DFT results

compound; space group; system; theory; remark; binding energy to the dislocation (positive if they attract, charge 0) [eV]; binding energy to the dislocation (positive if they attract, charge +1) [eV]
Si; Fd-3m; Mo interstitial at the 90° Shockley partial dislocation, Burgers vector 1/6⟨112⟩, line along ⟨110⟩, glide plane (111), core structure: glide set, with the double-period reconstruction, one defect per 15.4 Å of line; HSE06 on r²SCAN geometries; the same calculation in r2SCAN missed its lab check; 0.37; 0.37